Calculated properties

compound, space group, functional, energy relative to the CuPt type structure [meV/atom]
intermetallic AuAg, "P-6m2, hexagonal", EAM (force field), 0.270